{"formula": "B1 Fe1 H1 K1 O9 P2", "sg": "No. 14", "xc": "r2SCAN+U", "energy separation to the next valence band of the same spin [eV]": 0.00}
{"formula": "MnCm6Si2S14", "sg": "No. 143", "xc": "r2SCAN", "energy separation to the next valence band of the same spin [eV]": 0.00}